Simulation summary

Formula & Case & Theory & Remark & Result \\
\hline
dissociation of adsorbed CH$_3$NC into adsorbed CH$_2$NC and H on Rh(111) & - & RPBE//rev-vdW-DF2 & not checked against measurements & reaction energy (each species adsorbed separately) 0.29 eV \\
amorphous SiO2 with 4.1 OH per nm² & reaction [C5H9O2]* + Ru(tmm)(CO)3 → [C5H9O2]Ru(tmm)(CO)2* + CO (Ru(tmm)(CO)3 = tricarbonyl(trimethylenemethane)ruthenium) at a full inhibitor layer of pivalic acid (bound by tBuCOOH + OH* → C5H9O2* + H2O; 2.8 per nm²), 1.45 nm² cell & ωB97M-V//r²SCAN+rVV10 & not checked against measurements; one patch of a glass that a learned potential made; the slab has a lower form & reaction energy (from the separated reactants to the adsorbed products) 0.84 eV; reaction energy (from the separated reactants to the separated products) 0.98 eV \\
H loss from adsorbed (CH$_3$)$_3$CN to give CH$_3$C(CH$_2$)(CH$_3$)N* and H* on β-Mo$_2$N(001) with Mo/N termination & - & RPBE//rev-vdW-DF2 & not checked against measurements & reaction energy (each species adsorbed separately) 0.13 eV \\
cyclo[CCH(O)CH$_2$CH$_2$CHCH]* + O* → cyclo[CCH(O)CH$_2$CHCHCH]* + OH* on Ru(10-11) & - & r²SCAN+rVV10//rev-vdW-DF2 & not checked against measurements & reaction energy (each species adsorbed separately) 0.10 eV \\
H loss from CH$_2$CHC* to give CHCHC* and H* on the Si-terminated (10-11) facet of hexagonal-phase MoSi$_2$ & - & RPBE//rev-vdW-DF2 & not checked against measurements & reaction energy (each species adsorbed separately) -0.14 eV \\
dissociation of adsorbed SiH$_3$N(CH$_3$)$_2$ into adsorbed SiH$_2$N(CH$_3$)$_2$ and H on Mo(110) & - & optB88-vdW//rev-vdW-DF2 & not checked against measurements & reaction energy (each species adsorbed separately) -0.31 eV \\
amorphous Ta2O5 with 4.7 OH per nm² & reaction Hf(NMe2)4 → HfC8H24N4(H2)* (in which the surface's O-H bond parts, with what it took from the surface in brackets; Hf(NMe2)4 = tetrakis(dimethylamido)hafnium), 1.27 nm² cell & HSE06-D3(BJ)//r²SCAN+rVV10 & not checked against measurements; one patch of a glass that a learned potential made; the slab has a lower form & reaction energy (from the separated reactants to the adsorbed products) -3.31 eV \\
hydroxylated HfO$_2$ (monoclinic) (001), 7.6 bridging OH/nm^2 & reaction O-H* + Hf(NEtMe)4 → O-Hf(NEtMe)3* + HNEtMe (first ligand exchange), 1.06 nm² supercell & r²SCAN+rVV10 & not checked against measurements & reaction energy (from the separated reactants to the separated products) -2.00 eV; reaction energy (from the separated reactants to the separated products, at the best site found) -2.85 eV; reaction energy (from the separated reactants to the adsorbed products, before desorption) -2.76 eV; desorption energy of the gaseous product 0.76 eV \\
the reaction Al(N(CH3)2)3* + TiI4* → Al(N(CH3)2)3I* + TiI3* on Al-terminated γ-TiAl(110) & - & rev-vdW-DF2 & this method puts whole depositions too far uphill; an adsorbed state has a lower form, perhaps behind a barrier & reaction energy (each species adsorbed separately) -1.31 eV \\
W (110), bare & reaction MoO2Cl2 → MoOCl2* + O* at a full inhibitor layer of acetylacetone (enol) (bound by Hacac → C5H7O2* + ½ H2; 2.7 per nm²), surface cell area 1.48 nm² & optB88-vdW//r²SCAN+rVV10 & not checked against measurements & reaction energy (from the separated reactants to the adsorbed products) -2.59 eV \\
the reaction AlClI3* → AlClI2* + I* on Al-terminated Al3Ti(110) & - & rev-vdW-DF2 & this method puts whole depositions too far uphill; a bond is so stretched that an adsorbate may be little more than its pieces & reaction energy (each species adsorbed separately) -0.75 eV \\
Cu (111), bare & reaction Hf(NMe2)4 → C8H23HfN4* + H* (by C-H scission; Hf(NMe2)4 = tetrakis(dimethylamido)hafnium) at a full inhibitor layer of CF3COOH (bound by CF3COOH → C2O2F3* + ½ H2; 6.1 per nm²), surface cell area 1.48 nm² & rev-vdW-DF2//r²SCAN+rVV10 & not checked against measurements; a product has no bond to the surface, and might desorb; a surface atom is drawn up, over an unknown barrier; the inhibitors move aside, over an unknown barrier & reaction energy (from the separated reactants to the adsorbed products) 0.13 eV \\
amorphous TiO$_2$ surface with an OH density of 4.1 nm⁻² & reaction O-H* + Hf(NMe2)4 → O-Hf(NMe2)3* + HNMe2 (Hf(NMe2)4 = tetrakis(dimethylamido)hafnium) at a full inhibitor layer of 3-hexyne (bound by hexyne + H* → C6H11*; 2.7 per nm²), less one molecule per cell,, surface cell area 1.46 nm² & r²SCAN+rVV10 & not checked against measurements; one patch of a glass that a learned potential made & reaction energy (from the separated reactants to the adsorbed products) -2.57 eV \\
a-Si$_3$N$_4$ slab terminated by NH$_2$ (4.3 nm⁻²) and NH (4.3 nm⁻²) & reaction Ru(chd)(CO)3 → Ru(chd)(CO)2* + CO (Ru(chd)(CO)3 = tricarbonyl(1,3-cyclohexadiene)ruthenium), surface cell area 1.16 nm² & r²SCAN+rVV10 & not checked against measurements; its edge-sharing tetrahedra may be unusually reactive; one patch of a glass that a learned potential made; the slab has a lower form & reaction energy (from the separated reactants to the adsorbed products) 0.25 eV; reaction energy (from the separated reactants to the separated products) 0.45 eV; desorption energy of the gaseous product 0.20 eV \\
OH* + * → H* + O* on Al/Sc-terminated Al$_3$Sc(111), with * a surface site & - & rev-vdW-DF2 & not checked against measurements & reaction energy (each species adsorbed separately) -1.12 eV \\
SiN* dissociation to N* and Si* on the Al-terminated θ-CuAl$_2$(001) surface & - & optB88-vdW//rev-vdW-DF2 & not checked against measurements & reaction energy (each species adsorbed separately) -0.87 eV \\
Al(CH$_3$)$_2$ClF(ads) → Al(CH$_3$)$_2$F(ads) + Cl(ads) on Al-terminated Al$_3$Ta(110) & - & RPBE//rev-vdW-DF2 & this method puts whole depositions too far uphill & reaction energy (each species adsorbed separately) 0.24 eV \\
dissociation of adsorbed CHCCCHCHC into adsorbed CCHCHCCC and H on the Al/Ir-terminated IrAl(110) surface & - & optB88-vdW//rev-vdW-DF2 & not checked against measurements & reaction energy (each species adsorbed separately) -0.14 eV \\
the reaction CH3CH(CH)NC(CH3)NCH(CH3)CH3* → CH3CH(CH)NC(CH3)NCH(CH2)CH3* + H* on Co(0001) & - & r²SCAN+rVV10//rev-vdW-DF2 & not checked against measurements; its magnetic state may differ from rev-vdW-DF2's & reaction energy (each species adsorbed separately) -0.07 eV \\
dissociation of adsorbed RhF$_5$ into adsorbed RhF$_4$ and F on the Al/Rh-terminated RhAl(110) surface & - & r²SCAN+rVV10//rev-vdW-DF2 & this method puts whole depositions too far uphill & reaction energy (each species adsorbed separately) -1.57 eV \\
the reaction CH3NH2* → CH3NH* + H* on Al-terminated RuAl(100) & - & r²SCAN+rVV10//rev-vdW-DF2 & not checked against measurements; the program warned about an electronic state & reaction energy (each species adsorbed separately) -0.02 eV \\
chlorine-covered silicon (110) surface & reaction BH3(g) + Cl* → BH2* + HCl(g) (exchange with a surface group; the two bonds swap partners) at a surface Si atom, 1.25 nm² supercell & ωB97M-V//r²SCAN+rVV10 & not checked against measurements; includes the strain of a crowded layer & reaction energy (from the separated reactants to the separated products) 0.46 eV \\
SiCl$_2$SiCl$_3$* dissociation to SiCl$_3$* + SiCl$_2$* on TaSi$_2$(10-12)-Si & - & r²SCAN+rVV10//rev-vdW-DF2 & not checked against measurements & reaction energy (each species adsorbed separately) -0.34 eV \\
CHCHCHCH* → CHCHCHC* + H* on the Si-terminated C54-TiSi$_2$(111) surface & - & rev-vdW-DF2 & not checked against measurements; the surface itself rearranges & reaction energy (each species adsorbed separately) 0.15 eV \\